First-principles data

| Formula | Symmetry | Functional | Remark | Result |
|---|---|---|---|---|
| Na2Ag2NpTe4 | C2/m | r2SCAN+rVV10 | - | effective mass of electrons 4.00 m_e |
| Sc3PdAg2 | P4/mmm | r2SCAN | - | E_form -0.5 eV atom⁻¹ |
| Rb5TaTl2As4 | Pnma | r2SCAN+rVV10 | - | E_form -0.6 eV atom⁻¹ |
| Gd3GaO | Pm-3m | r2SCAN | - | size of the Ga NMR quadrupolar coupling CQ 3.01 MHz; highest Ga NQR frequency 1.50 MHz; electric field gradient Vzz at O -0.17 ×10²¹ V/m²; asymmetry parameter η of the O EFG tensor 0.00; size of the O NMR quadrupolar coupling CQ 0.102 MHz; highest O NQR frequency 0.031 MHz |
| TlMn2O4 | C2/c | r2SCAN+U | - | Tl 6s projected DOS at the Fermi level (states/eV per Tl atom) 0.075; Tl 6p projected DOS at the Fermi level (states/eV per Tl atom) 0.017; Mn 3d projected DOS at the Fermi level (states/eV per Mn atom) 0.20; O 2p projected DOS at the Fermi level (states/eV per O atom) 0.11 |
| CsLiCuBr4 | P-1 | r2SCAN+rVV10 shifted to the HSE06 gap | - | computed E_onset − Eg 0.11 eV; E_onset (direct absorption, α = 10/μm) 2.26 eV; direct absorption coefficient at 589 nm 0.00 per μm; maximum theoretical PV efficiency for a 0.5-micrometer-thick absorber (direct absorption only) 18.5 % |
| La2AlSn2 | C2/m | r2SCAN | - | interband ε2 at 0.5 eV 45; interband ε2 at 0.75 eV 28; interband ε2 at 1 eV 24; interband ε2 at 1.25 eV 23; interband ε2 at 1.5 eV 20; interband ε2 at 2 eV 19 |
| NaCu2MnCl6 | C2/c | r2SCAN+U | - | electric field gradient Vzz at Na 0.27 ×10²¹ V/m²; asymmetry parameter η of the Na EFG tensor 0.78; size of the Na NMR quadrupolar coupling CQ 0.670 MHz; highest Na NQR frequency 0.368 MHz; electric field gradient Vzz at Cu 4.80 ×10²¹ V/m²; asymmetry parameter η of the Cu EFG tensor 1 |
| Ag2AlF5 | Immm | r2SCAN | - | energy offset between the first and second valence bands 0.06 eV |
| CaPaCl6 | C2/m | r2SCAN+rVV10 shifted to the HSE06 gap | - | refractive index n (λ → ∞) 1.70; electronic part of the relative permittivity (εel) 2.90; RI at 589 nm 1.73; Δn (long-wavelength limit) 0.042; Δn(589 nm) 0.045; Abbe number Vd 44 |
| Mn2Pt4Zn3 | C2/m | r2SCAN | - | elastic constant C11 259 GPa; elastic constant C12 142 GPa; elastic constant C13 122 GPa; elastic constant C22 232 GPa; elastic constant C23 142 GPa; elastic constant C33 243 GPa |
| KCdSeF | P63mc | r2SCAN+rVV10 shifted to the HSE06 gap | - | computed E_onset − Eg 0.01 eV; E_onset (direct absorption, α = 10/μm) 3.09 eV; direct absorption coefficient at 589 nm 0.00 per μm; maximum theoretical PV efficiency for a 0.5-micrometer-thick absorber (direct absorption only) 10.8 % |
| Hf3Zn4Al2 | C2/m | r2SCAN | - | resistivity × MFP, worst axis 23.2 ×10⁻¹⁶ Ω m² |
| Ag2FeInO4 | P-3m1 | r2SCAN+U | - | magnetic moment per atom 0.0 μ_B/atom |
| WFeRuZn | F-43m | r2SCAN | - | closest Fe–Zn contact distance 2.60 angstrom; closest W–Fe contact distance 2.60 angstrom; closest W–Ru contact distance 2.60 angstrom |
| In2TiBr2Cl4 | C2/m | r2SCAN+U+rVV10 | - | E_form -1.3 eV atom⁻¹ |
| CeNi2Sn2 | I4/mmm | r2SCAN | - | density of states at the Fermi level 0.79 per eV per atom |
| NbWMo3 | C2/m | r2SCAN | - | density of states at the Fermi level 0.47 per eV per atom |
| Sr2Au3Al | Pmm2 | r2SCAN | - | K0 55 GPa |
| Zn2Sn3O8 | C2/m | r2SCAN | - | O 2p orbital occupancy per atom 5.1; O 2p-band center vs. VBM (occupied states) -2.49 eV |
| FeNi5Pt6 | Immm | r2SCAN | - | magnetic moment per atom 0.8 μ_B/atom |
| FeU2Se5 | C2/c | HSE06 | - | computed bandgap energy 1.2 eV |
| Ca2MgAgN | P4/mmm | r2SCAN | - | size of the N NMR quadrupolar coupling CQ 1.71 MHz; highest N NQR frequency 1.28 MHz |
| Sc2RhPt | Fm-3m | r2SCAN | - | real part ε1 of the complex permittivity for 633 nm light -6.8; absorptive part ε2 of the complex permittivity for 633 nm light 7.1 |
| PdPtGa | Pnma | r2SCAN | - | mean atoms-in-molecules (AIM) basin volume for Pd 15.6 Å³; mean atoms-in-molecules (AIM) basin volume for Pt 18.2 Å³; mean atoms-in-molecules (AIM) basin volume for Ga 10.6 Å³ |
| Ba4SnF10 | I4/m | r2SCAN | - | volume 19 Å³/atom |
| Fr2PaTe3 | C2/m | r2SCAN+rVV10 | - | closest Pa–Te contact distance 3.13 angstrom; closest Fr–Te contact distance 3.65 angstrom |
| In2SnTe2 | C2/m | r2SCAN+rVV10 | elastically unstable | elastic constant C46 -10.2 GPa |
| Sr5La5CuNi4O20 | P1 | r2SCAN+U | - | closest Ni–O contact distance 1.87 angstrom; closest Cu–O contact distance 1.92 angstrom; closest La–O contact distance 2.38 angstrom; closest Sr–O contact distance 2.45 angstrom |
| Rb2IBr8 | P-1 | r2SCAN+rVV10 | - | splitting between the top valence band and the next same-spin band 0.10 eV |
| Fe5IrPt2 | I4/mmm | r2SCAN | - | DOS at EF with SOC 0.75 per eV per atom; E_coh (SOC) 5.16 eV atom⁻¹ |
| Y4Mg3Pt2 | P2/m | r2SCAN | - | mean Bader charge on yttrium atoms 1.34 e; mean Bader charge on magnesium atoms -0.04 e; mean Bader charge on platinum atoms -2.63 e |